trigonal SrIr$_2$P$_2$ (No. 154)
functional: HLE17
theoretical smallest direct gap: 0.240 eV

Li3SbSe2S2 (Fmm2)
functional: LDA
remark: doubtful
electron effective mass: 0.65 electron masses

trigonal Sc$_2$Au$_3$Zn (No. 164)
functional: PET-OMat-S (machine-learned potential)
volume: 18.6 Å³ per atom

orthorhombic CaIn$_2$O$_4$ (No. 63), biaxially strained by +0.5% in the (100) plane
functional: SevenNet-l3i5+D3(BJ) (machine-learned potential)
volume: 12.9 Å³ per atom

tetragonal ordered In$_{0.8}$Ga$_{0.2}$P (No. 82), uniaxially strained by -3% along [100]
functional: r2SCAN
volume: 24.3 Å³ per atom

tetragonal Fr$_5$CuO$_2$Se (No. 123)
functional: r2SCAN
lowest optical phonon at the zone centre (negative if imaginary): 21.58 cm⁻¹

BaLa2HfO6 (R3)
functional: PBEsol
formation energy: -3.32 eV per atom

monoclinic Sr$_2$ZnO$_2$Br$_2$ (No. 12)
functional: PBEsol
remark: without LO-TO splitting
highest zone-center phonon: 687 cm⁻¹

chalcostibite CuSbS$_2$, biaxially strained by -2.4% in the (100) plane
functional: HSE06
theoretical band gap: 1.47 eV
lab value: CuSbS2 (Pnma): band gap 1.5 eV (direct, p-type)

cubic BaAgZn$_2$ (No. 225), lattice fixed to that of BaMgZn$_2$
functional: PBEsol
density of states within about 0.2 eV of the Fermi level: 0.850 states/eV per atom
mean Fermi velocity: 4.293 10⁵ m/s
Drude plasma energy (mean over directions): 4.536 eV
resistivity times mean free path, ρλ (mean over directions): 11.43 10⁻¹⁶ Ω m²

AgGaCl3Br (P1), +1% uniaxial strain along [100]
functional: HISS
volume: 33.3 Å³ per atom

triclinic NaAg$_2$BiBr$_3$Cl$_3$ (No. 1)
functional: PBEsol
volume: 27.5 Å³ per atom

tetragonal FrPb$_2$F$_5$ (No. 139)
functional: r2SCAN+SOC
formation energy: -2.52 eV per atom

tetragonal MgLa$_2$InN (No. 123)
functional: SevenNet-l3i5 (machine-learned potential)
remark: without LO-TO splitting
highest zone-center phonon: 364 cm⁻¹

trigonal Ba$_3$P$_2$O$_2$Se$_6$ (No. 164), biaxially strained by +1.5% in the (0001) plane
functional: PET-OMat-S (machine-learned potential)
volume: 29.6 Å³ per atom

tetragonal Ga$_2$Se$_2$Te (No. 109)
functional: PBEsol
lowest optical phonon at the zone centre (negative if imaginary): 38.30 cm⁻¹

hexagonal W$_3$N (No. 182)
functional: BEEF-vdW
density of states within about 0.2 eV of the Fermi level: 0.536 states/eV per atom

rhombohedral ordered In$_{0.5}$Al$_{0.5}$N (No. 160), biaxially strained by +1.5% in the (10-10) plane
functional: B3PW91
theoretical band gap: 2.09 eV
lab value: In0.5Al0.5N (alloy, wurtzite, P63mc): optical gap 2.56 eV (film, sputtered on sapphire, degenerate n-type 10^20-10^21 cm-3, Burstein-Moss shifted)

10H-SiC (No. 156), pressurized to 16 GPa
functional: HSEsol
theoretical band gap: 2.86 eV
lab value: SiC (phase not stated) at ambient pressure: band gap 2.3 eV (298 K, one of two polymorphs)

Ta3RuV2N6 (P-6)
functional: PBEsol+DMFT
largest lasting moment of a d shell in the paramagnet: 0.347 μB
largest instantaneous moment of a d shell: 1.715 μB
mass enhancement of the quasiparticles: 1.286

rhombohedral PbGe$_4$S$_2$Se$_3$ (No. 160)
functional: HSE06
remark: doubtful
hole mass (harmonic mean over directions): 0.183 m_e

tetragonal CaSc$_2$Se$_4$ (No. 97), lattice fixed to that of CaAl$_2$Se$_4$
functional: DD-r2SCANH
theoretical band gap: 2.25 eV

MgTi2Zn (P4mm), on the lattice of MgSc2Zn
functional: HSE06
density of states within about 0.2 eV of the Fermi level: 0.585 states/eV per atom
mean Fermi velocity: 3.816 10⁵ m/s

monoclinic BaTaNbO$_6$ (No. 8), uniaxially strained by +0.75% along [001]
functional: PBEsol
static dielectric constant: 15.7